First-principles data

wurtzite GaN with 8.33% Sr and 8.33% Si on the cation sublattice (unstressed, one Ga40Sr4Si4N48 SQS, uniform polarity inversion across the flat-layer hexagonal state) was studied in r2SCAN+rVV10 (remark: this method missed its lab check; real films switch at far lower fields), where its forward-switching intrinsic Ec, from the steepest gradient of the energy–polarization path equals 45.9 MV/cm and its backward intrinsic coercive field (maximum-slope estimate from the switching path) equals 48.3 MV/cm. Within LDA, ZrO2:(Ba,Mo) in the polar Pca2₁ phase, on 3.12% and 3.12% of cation sites respectively (σ = 0, Zr30BaMoO64 SQS (one configuration), homogeneous P reversal through P4_2/nmc) (remark: the same calculation in r2SCAN+rVV10 missed its lab check; real films switch at far lower fields) is found to have a forward-switching intrinsic Ec, from the steepest gradient of the energy–polarization path of 8.4 MV/cm and a backward intrinsic coercive field (maximum-slope estimate from the switching path) of 8.9 MV/cm. Within LDA, polar Pca2₁ HfO2 containing Gd on 6.25% of cation sites together with compensating O-site vacancies on 1.56% of O sites (Hf30Gd2O63 SQS (one configuration), (001) film strained biaxially by -3%, collective polarization reversal with role reversal of polar and spacer layers) (remark: the same calculation in r2SCAN+rVV10 missed its lab check; real films switch at far lower fields) is found to have a forward-switching intrinsic Ec, from the steepest gradient of the energy–polarization path of 13.6 MV/cm and a backward intrinsic coercive field (maximum-slope estimate from the switching path) of 8.9 MV/cm. polar Pca2₁ HfO2 containing Be on 3.12% of cation sites together with compensating O-site vacancies on 1.56% of O sites (Hf31BeO63 SQS (one configuration), (001) film strained biaxially by -2%, collective polarization reversal with role reversal of polar and spacer layers) was studied in r²SCAN (remark: the same calculation in r2SCAN+rVV10 missed its lab check; real films switch at far lower fields), where its forward-switching intrinsic Ec, from the steepest gradient of the energy–polarization path equals 15.1 MV/cm and its backward intrinsic coercive field (maximum-slope estimate from the switching path) equals 16.2 MV/cm. Within LDA, polar Pca2₁ ZrO2 containing Er on 6.25% of cation sites together with compensating O-site vacancies on 1.56% of O sites (Zr30Er2O63 SQS (one configuration), (001) film strained biaxially by +2%, collective polarization reversal with role reversal of polar and spacer layers) (remark: the same calculation in r2SCAN+rVV10 missed its lab check; probably an upper bound; real films switch at far lower fields) is found to have a forward-switching intrinsic Ec, from the steepest gradient of the energy–polarization path of 26.0 MV/cm and a backward intrinsic coercive field (maximum-slope estimate from the switching path) of 24.9 MV/cm. wz-GaN with a cation-site Lu concentration of 33.3% (biaxially strained (-2%) (0001) film, single Ga32Lu16N48 SQS, coherent polarization reversal through the layered hexagonal phase) was studied in LDA (remark: the same calculation in r2SCAN+rVV10 missed its lab check; real films switch at far lower fields), where its forward-switching intrinsic Ec, from the steepest gradient of the energy–polarization path equals 36.7 MV/cm and its backward intrinsic coercive field (maximum-slope estimate from the switching path) equals 38.8 MV/cm. Within LDA, Hf0.75Zr0.25O2:Si (Pca2₁, Si on 6.25% of cation sites) (mechanically free, single SQS configuration Hf23Zr7Si2O64, uniform polarization flip, spacer layers turn polar and polar layers turn into spacers) (remark: the same calculation in r2SCAN+rVV10 missed its lab check; real films switch at far lower fields) is found to have a forward-switching intrinsic Ec, from the steepest gradient of the energy–polarization path of 13.7 MV/cm and a backward intrinsic coercive field (maximum-slope estimate from the switching path) of 12.7 MV/cm. wurtzite Al0.75Sc0.25N with Be on 8.33% of the cation sites and O on 8.33% of the anion sites (stress-free, one quasi-random Al32Sc12Be4N44O4 cell, uniform polarization reversal through the layered hexagonal structure) was studied in LDA (remark: the same calculation in r2SCAN+rVV10 missed its lab check; real films switch at far lower fields), where its forward-switching intrinsic Ec, from the steepest gradient of the energy–polarization path equals 11.5 MV/cm and its backward intrinsic coercive field (maximum-slope estimate from the switching path) equals 11.1 MV/cm. wurtzite AlN doped with Si (6.25% of cation sites), charge-compensated by cation vacancies (2.08% of cation sites) (biaxially strained (+3%) (0001) film, single Al44Si3N48 SQS, coherent polarization reversal through the layered hexagonal phase) was studied in GGA-PBEsol (remark: the same calculation in r2SCAN+rVV10 missed its lab check; real films switch at far lower fields), where its forward-switching intrinsic Ec, from the steepest gradient of the energy–polarization path equals 19.9 MV/cm and its backward intrinsic coercive field (maximum-slope estimate from the switching path) equals 20.0 MV/cm. polar orthorhombic (Pca21) Hf0.5Zr0.5O2 with Sr on 6.25% of the cation sites and compensating vacancies on 3.12% of the O sites ((111) film at 0% biaxial strain, one quasi-random Hf15Zr15Sr2O62 cell, uniform polarization reversal with the polar and spacer layers swapping roles) was studied in GGA-PBEsol (remark: the same calculation in r2SCAN+rVV10 missed its lab check; real films switch at far lower fields), where its forward-switching intrinsic Ec, from the steepest gradient of the energy–polarization path equals 5.9 MV/cm and its backward intrinsic coercive field (maximum-slope estimate from the switching path) equals 2.1 MV/cm. wurtzite AlN with Ga on 12.5% of the cation sites and Gd on 12.5% of the cation sites (stress-free, one quasi-random Al36Ga6Gd6N48 cell, uniform polarization reversal through the layered hexagonal structure) was studied in r2SCAN+rVV10 (remark: this method missed its lab check; real films switch at far lower fields), where its forward-switching intrinsic Ec, from the steepest gradient of the energy–polarization path equals 30.6 MV/cm and its backward intrinsic coercive field (maximum-slope estimate from the switching path) equals 31.1 MV/cm. Within r²SCAN, polar Pca2₁ Hf0.5Zr0.5O2 containing Er on 6.25% of cation sites together with compensating O-site vacancies on 1.56% of O sites (uniform cation-plane-crossing switching path through Pbcm (oxygen crosses), (001) film, ε_biax = -2%, one quasirandom Hf15Zr15Er2O63 cell) (remark: the same calculation in r2SCAN+rVV10 missed its lab check; real films switch at far lower fields) is found to have a forward-switching intrinsic Ec, from the steepest gradient of the energy–polarization path of 19.0 MV/cm and a backward intrinsic coercive field (maximum-slope estimate from the switching path) of 18.2 MV/cm. wurtzite AlN with 12.5% Sr and 12.5% Si on the cation sublattice (unstressed, one Al36Sr6Si6N48 SQS, uniform polarity inversion across the flat-layer hexagonal state) was studied in LDA (remark: the same calculation in r2SCAN+rVV10 missed its lab check; real films switch at far lower fields), where its forward-switching intrinsic Ec, from the steepest gradient of the energy–polarization path equals 36.6 MV/cm and its backward intrinsic coercive field (maximum-slope estimate from the switching path) equals 35.2 MV/cm. Within r²SCAN, wurtzite GaN with 12.5% Li and 25% Zr on the cation sublattice (unstressed, one Ga30Zr12Li6N48 SQS, uniform polarity inversion across the flat-layer hexagonal state) (remark: the same calculation in r2SCAN+rVV10 missed its lab check; real films switch at far lower fields) is found to have a forward-switching intrinsic Ec, from the steepest gradient of the energy–polarization path of 14.1 MV/cm and a backward intrinsic coercive field (maximum-slope estimate from the switching path) of 15.8 MV/cm. polar orthorhombic (Pca21) Hf0.5Zr0.5O2 with Mg on 6.25% of the cation sites and compensating vacancies on 3.12% of the O sites ((111) film at 0% biaxial strain, one quasi-random Hf15Zr15Mg2O62 cell, uniform polarization reversal with oxygen crossing the cation planes, through Pbcm) was studied in r²SCAN (remark: the same calculation in r2SCAN+rVV10 missed its lab check; real films switch at far lower fields), where its forward-switching intrinsic Ec, from the steepest gradient of the energy–polarization path equals 20.7 MV/cm and its backward intrinsic coercive field (maximum-slope estimate from the switching path) equals 16.0 MV/cm. defective WZ Al0.75Sc0.25N ([V_cation] = 2.08% of cation sites, [V_N] = 2.08% of N sites, mutually compensating) (unstressed, one Al35Sc12N47 SQS, uniform polarity inversion across the flat-layer hexagonal state) was studied in LDA (remark: the same calculation in r2SCAN+rVV10 missed its lab check; real films switch at far lower fields), where its forward-switching intrinsic Ec, from the steepest gradient of the energy–polarization path equals 9.6 MV/cm and its backward intrinsic coercive field (maximum-slope estimate from the switching path) equals 10.8 MV/cm. Within r²SCAN, polar Pca2₁ ZrO2 containing In on 6.25% of cation sites together with compensating O-site vacancies on 1.56% of O sites (Zr30In2O63 SQS (one configuration), (111) film strained biaxially by 0%, collective polarization reversal with role reversal of polar and spacer layers) (remark: the same calculation in r2SCAN+rVV10 missed its lab check; real films switch at far lower fields) is found to have a forward-switching intrinsic Ec, from the steepest gradient of the energy–polarization path of 7.9 MV/cm and a backward intrinsic coercive field (maximum-slope estimate from the switching path) of 7.3 MV/cm. Within r2SCAN+rVV10, wz-ZnO with a cation-site Cd concentration of 8.33% (biaxially strained (+2%) (0001) film, single Zn44Cd4O48 SQS, coherent polarization reversal through the layered hexagonal phase) (remark: this method missed its lab check; real films switch at far lower fields) is found to have a forward-switching intrinsic Ec, from the steepest gradient of the energy–polarization path of 18.5 MV/cm and a backward intrinsic coercive field (maximum-slope estimate from the switching path) of 18.6 MV/cm. HfO2:(Y,V) in the polar Pca2₁ phase, on 3.12% and 3.12% of cation sites respectively (σ = 0, Hf30YVO64 SQS (one configuration), homogeneous P reversal through P4_2/nmc) was studied in r²SCAN (remark: the same calculation in r2SCAN+rVV10 missed its lab check; the tetragonal structure is distorted; real films switch at far lower fields), where its forward-switching intrinsic Ec, from the steepest gradient of the energy–polarization path equals 18.0 MV/cm and its backward intrinsic coercive field (maximum-slope estimate from the switching path) equals 14.3 MV/cm. Within GGA-PBEsol, polar orthorhombic (Pca21) ZrO2 with N on 3.12% of the anion sites and compensating vacancies on 1.56% of the O sites ((001) film at -2% biaxial strain, Zr32O61N2 cell, uniform polarization reversal with oxygen crossing the cation planes, through Pbcm) (remark: the same calculation in r2SCAN+rVV10 missed its lab check; real films switch at far lower fields) is found to have a forward-switching intrinsic Ec, from the steepest gradient of the energy–polarization path of 17.7 MV/cm and a backward intrinsic coercive field (maximum-slope estimate from the switching path) of 17.0 MV/cm. polar Pca2₁ HfO2 containing In on 6.25% of cation sites together with compensating O-site vacancies on 1.56% of O sites (uniform cation-plane-crossing switching path through Pbcm (oxygen crosses), (111) film, ε_biax = -2%, one quasirandom Hf30In2O63 cell) was studied in LDA (remark: the same calculation in r2SCAN+rVV10 missed its lab check; real films switch at far lower fields), where its forward-switching intrinsic Ec, from the steepest gradient of the energy–polarization path equals 22.5 MV/cm and its backward intrinsic coercive field (maximum-slope estimate from the switching path) equals 20.2 MV/cm. polar orthorhombic (Pca21) Hf0.5Zr0.5O2 with N on 1.56% of the anion sites and F on 1.56% of the anion sites (stress-free, one Hf16Zr16O62NF SQS, homogeneous ferroelectric reversal, oxygen shifting across the cation planes via the Pbcm phase) was studied in LDA (remark: the same calculation in r2SCAN+rVV10 missed its lab check; real films switch at far lower fields), where its forward-switching intrinsic Ec, from the steepest gradient of the energy–polarization path equals 18.2 MV/cm and its backward intrinsic coercive field (maximum-slope estimate from the switching path) equals 18.4 MV/cm. wurtzite ZnO with 25% Na and 25% Al on the cation sublattice (unstressed, one Zn24Na12Al12O48 SQS, uniform polarity inversion across the flat-layer hexagonal state) was studied in LDA (remark: the same calculation in r2SCAN+rVV10 missed its lab check; real films switch at far lower fields), where its forward-switching intrinsic Ec, from the steepest gradient of the energy–polarization path equals 12.9 MV/cm and its backward intrinsic coercive field (maximum-slope estimate from the switching path) equals 12.9 MV/cm. wurtzite GaN with 4.17% Be and 4.17% Zr on the cation sublattice (unstressed, one Ga44Be2Zr2N48 SQS, uniform polarity inversion across the flat-layer hexagonal state) was studied in GGA-PBEsol (remark: the same calculation in r2SCAN+rVV10 missed its lab check; real films switch at far lower fields), where its forward-switching intrinsic Ec, from the steepest gradient of the energy–polarization path equals 33.1 MV/cm and its backward intrinsic coercive field (maximum-slope estimate from the switching path) equals 32.6 MV/cm.